DFT results

Within r²SCAN+U+rVV10, Co3Mn4O14 (cobalt manganese oxide) (R3, #146) is found to have a barrier to sliding of 1.93 meV/Å² and a barrier to sliding, at the harder gap if there are two of 1.93 meV/Å².